Calculated properties

Q: What does r2SCAN give for MgPd2Zn5 [C2/m] (remark: doubtful: the k-mesh, or the interpolation on it, may be too coarse)?
A: The lattice constant a is 10.33 Å.

Task: estimate the r2SCAN result for CuZr4C2N [R-3m].
Answer: lattice constant a 3.317 Å and lattice constant c 35.75 Å

Task: estimate the r2SCAN+rVV10 result for Co substituting for Pt in Pt3NiSe8 [R-3m] (1 in 12).
Answer: lattice constant a 7.281 Å, lattice constant c 16.87 Å, mean distance from the doped site to its 6 nearest neighbours 2.384 Å and change in volume per atom -1.665 %

Q: What does HSE06+D3 give for a substitutional Sb impurity at the S site (SbS) in GaSF [Pnnm] (sublattice concentration 1/8)?
A: The lattice constant a is 5.094 Å, the lattice constant b is 11.70 Å, the lattice constant c is 3.741 Å, the mean distance from the doped site to its 3 nearest neighbours is 2.564 Å and the change in volume per atom is 3.731 %.

Q: What does r2SCAN give for Mn substituting for Fe in Zr2FePtSb2 [I-42d] (1 in 4) (remark: doubtful)?
A: The lattice constant a is 6.278 Å, the lattice constant c is 12.42 Å, the mean distance from the doped site to its 8 nearest neighbours is 2.673 Å and the change in volume per atom is 1.040 %.

Task: estimate the r2SCAN result for fct PtFe.
Answer: lattice constant a 2.736 Å and lattice constant c 3.718 Å
Experiment gives it a = 2.72, c = 3.72 Å (tetragonal, primitive tetragonal cell, X-ray powder diffraction).

Task: estimate the r2SCAN result for a substitutional Sn impurity at the In site (SnIn) in GaInSc2N4 [R3m] (sublattice concentration 1/4).
Answer: lattice constant a 3.167 Å, lattice constant c 30.84 Å, mean distance from the doped site to its 6 nearest neighbours 2.225 Å and change in volume per atom -0.245 %

Q: What does r2SCAN give for Cd7HgS8 [P3m1]?
A: The lattice constant a is 4.168 Å and the lattice constant c is 27.09 Å.

Task: estimate the r2SCAN result for Hg substituting for In (10-fold site) in BaRh2In9 [P6/mmm] (1 in 18).
Answer: lattice constant a 8.885 Å, lattice constant c 4.295 Å, mean distance from the doped site to its 10 nearest neighbours 3.230 Å and change in volume per atom -0.359 %

Task: estimate the r2SCAN result for PtHf6P2 [P-62m].
Answer: lattice constant a 7.352 Å, lattice constant c 3.574 Å, density 13.18 g/cm³, mean distance to the nearest neighbour 2.730 Å and shortest distance between two atoms 2.635 Å

Q: What does r2SCAN give for a substitutional Al impurity at the Cu site (AlCu) in H2CuSe2O6 [P2_1/c] (sublattice concentration 1/4) (remark: not the ground state)?
A: The lattice constant a is 5.681 Å, the lattice constant b is 7.416 Å, the lattice constant c is 8.148 Å, the mean distance from the doped site to its 4 nearest neighbours is 1.874 Å and the change in volume per atom is -2.893 %.

Task: estimate the r2SCAN result for a substitutional Ca impurity at the Ba site (CaBa) (20-fold site) in Pt3Ba [C2/m] (sublattice concentration 1/9).
Answer: lattice constant a 9.642 Å, lattice constant b 5.567 Å, lattice constant c 9.561 Å, mean distance from the doped site to its 20 nearest neighbours 3.428 Å and change in volume per atom -0.950 %

Task: estimate the r2SCAN+rVV10 result for a substitutional Ge impurity at the S site (GeS) in 1T-TiS2 (sublattice concentration 1/18).
Answer: lattice constant a 3.392 Å, lattice constant c 5.678 Å, mean distance from the doped site to its 3 nearest neighbours 2.669 Å and change in volume per atom -2.136 %

Q: What does r2SCAN give for N substituting for O (next to 2 Ti) in Ba3HfTi2O9 [Amm2] (11.1% N)?
A: The lattice constant a is 12.19 Å, the lattice constant b is 5.792 Å, the lattice constant c is 5.825 Å, the mean distance from the doped site to its 2 nearest neighbours is 2.033 Å and the change in volume per atom is 0.896 %.

Task: estimate the HSE06 result for LaNbO4 [P21].
Answer: lattice constant a 3.925 Å, lattice constant b 14.68 Å and lattice constant c 5.668 Å

Task: estimate the r2SCAN result for N substituting for C (site 2 of 2) in Ti4C3Sb [P63/mmc] (5.56% N).
Answer: lattice constant a 3.147 Å, lattice constant c 23.22 Å, mean distance from the doped site to its 6 nearest neighbours 2.165 Å and change in volume per atom -0.199 %